According to the study of doping limits (r2SCAN+rVV10, against HSE06's band edges), Al2SnTe (I-42d) has a n-type doping limit below the conduction-band bottom of 0.41 eV and a p-type doping limit above the valence-band top of 0.27 eV.
According to the study of doping limits (r2SCAN, against HSE06's band edges), tetragonal AgZn₂BO₄ (I4̄2m) has a n-type doping limit below the conduction-band bottom of 1.20 eV and a p-type doping limit above the valence-band top of 0.22 eV.
According to the study of doping limits (r2SCAN, against HSE06's band edges), SrZn2As2 (P-3m1) has a n-type doping limit below the conduction-band bottom of 0.01 eV, a p-type doping limit above the valence-band top of -0.95 eV and a lower doping limit of -0.95 eV.
According to the study of doping limits (r2SCAN, against HSE06's band edges), chalcopyrite CuBS₂ has a n-type doping limit below the conduction-band bottom of 1.49 eV and a p-type doping limit above the valence-band top of -0.72 eV.
According to the study of doping limits (r2SCAN+rVV10, against HSE06's band edges), orthorhombic SnGeS₂ (Pmc2₁) has a n-type doping limit below the conduction-band bottom of 0.44 eV and a p-type doping limit above the valence-band top of -0.22 eV.
According to the study of doping limits (r2SCAN, against HSE06's band edges), tetragonal CuIn₂AsS₂ (I4̄m2) has a n-type doping limit below the conduction-band bottom of -0.59 eV, a p-type doping limit above the valence-band top of 0.33 eV and a lower doping limit of -0.59 eV.
At the the study of doping limits (r2SCAN+rVV10, against HSE06's band edges) level, luzonite-type InGa₃P₄ (P4̄3m) shows a n-type doping limit below the conduction-band bottom of -0.16 eV, a p-type doping limit above the valence-band top of -0.52 eV and a lower doping limit of -0.52 eV.
At the the study of doping limits (r2SCAN, against HSE06's band edges) level, Cu2InGaTe4 (I-4) shows a n-type doping limit below the conduction-band bottom of 0.43 eV, a p-type doping limit above the valence-band top of -0.30 eV and a higher doping limit of 0.43 eV.
At the the study of doping limits (r2SCAN, against HSE06's band edges) level, TbScS3 (Pnma) shows a n-type doping limit below the conduction-band bottom of 0.19 eV, a p-type doping limit above the valence-band top of -0.23 eV and a lower doping limit of -0.23 eV.
According to the study of doping limits (r2SCAN, against HSE06's band edges), rhombohedral CdZnTeSe (R3m) has a n-type doping limit below the conduction-band bottom of -0.47 eV and a p-type doping limit above the valence-band top of -0.37 eV.
At the the study of doping limits (r2SCAN+rVV10, against HSE06's band edges) level, triclinic In₅SnSb₃Te (P1) shows a n-type doping limit below the conduction-band bottom of -0.20 eV, a p-type doping limit above the valence-band top of 0.21 eV and a lower doping limit of -0.20 eV.
At the the study of doping limits (r2SCAN+rVV10, against HSE06's band edges) level, rhombohedral Sn₄GeTe₄Se (R3m) shows a n-type doping limit below the conduction-band bottom of 0.591 eV and a p-type doping limit above the valence-band top of -0.74 eV.
At the the study of doping limits (r2SCAN, against HSE06's band edges) level, orthorhombic SrPr₂O₄ (Pnma) shows a n-type doping limit below the conduction-band bottom of 0.11 eV and a p-type doping limit above the valence-band top of 1.45 eV.
According to the study of doping limits (r2SCAN, against HSE06's band edges), Ga3AlP4 (I-42m) has a n-type doping limit below the conduction-band bottom of -0.321 eV and a p-type doping limit above the valence-band top of -0.39 eV.
According to the study of doping limits (r2SCAN, against HSE06's band edges), monoclinic La₃YSc₄O₁₂ (Pm) has a n-type doping limit below the conduction-band bottom of 0.43 eV, a p-type doping limit above the valence-band top of 0.89 eV and a lower doping limit of 0.43 eV.
According to the study of doping limits (r2SCAN, against HSE06's band edges), double perovskite Sr₂AlTaO₆ (Fm3̄m) has a n-type doping limit below the conduction-band bottom of 0.64 eV, a p-type doping limit above the valence-band top of 0.87 eV and a lower doping limit of 0.64 eV.